DFT results

Task: estimate the DFT (r2SCAN) result for a C interstitial (C_i) in 4H-carborundum (lowest-energy structure taken separately for each charge) (remark: the spin is unsure; not checked against measurements).
Answer: relaxation volume (charge 0) 13.4 Å³, slope of the formation energy with tensile biaxial strain in the (001) plane (charge 0) -365 meV/%, slope of the formation energy with tensile strain under uniaxial stress along [100] (charge 0, minimum over orientations) -198 meV/% and slope of the formation energy with tensile strain under uniaxial stress along [100] (charge 0, maximum over orientations) -41 meV/%

Task: estimate the DFT-PBEsol result for Sc-doped polar orthorhombic ZrO2 (Pca2₁) with Sc on 18.8% of cation sites and charge-compensating vacancies on 4.69% of O sites (zero external stress, random alloy modelled by one Zr26Sc6O61 SQS) (remark: not checked against measurements; a more distorted form of the stress-free polar phase is lower).
Answer: mean optical permittivity 5.34

Q: What does DFT (r2SCAN) give for an O atom (bonded to 2 Ga and 1 Zn; 3.89 Å from the defect) at an O vacancy holding two H (charge +2; as one H on metal and a hydroxyl; the missing O was bonded to 1 In and 3 Zn; nearest metals Zn at 1.7 Å, Zn at 2.2 Å, Zn at 2.2 Å, In at 2.5 Å and Zn at 3.0 Å) in amorphous In-Ga-Zn oxide (In:Ga:Zn = 2:1:3) (remark: such values missed their lab check; a learned potential made the glass)?
A: The quadrupole coupling C_Q of ¹⁷O is 4.76 MHz and the field-gradient asymmetry η is 0.46.

Task: estimate the r2SCAN+rVV10 result for a parallel-plate capacitor of wurtzite-type ZnO(0001) with both Rh(111) plates grounded (ferroelectric: 8 cation layers, single domain, electrodes: FCC Rh strained to the ferroelectric, interfaces: abrupt) (remark: not checked against measurements; carriers spilled into the film in r2SCAN+rVV10, so barriers and fields reflect a pinned band edge, not the interface).
Answer: out-of-plane polarization in the film's middle as a share of the bulk's 102 %